DFT results

Formula & Space group & Theory & Formation energy from the elements [eV/atom] \\
\hline
trigonal MoNaKO4 & No. 143 & r2SCAN meta-GGA & -2.24 \\